Calculated properties

Compound  Space group  Theory  Electron mass within layers [m_e]  Electron density of states mass [m_e]  Effective density of conduction states at 300 K [per cm³]  Distance to the next conduction band of its spin [eV]  Hole mass [m_e]  Hole mass within layers [m_e]
Mn2Br3Cl  C2/m  r²SCAN+U+rVV10  1.2  5.5  3.3e+20  0.00  1.9  1.2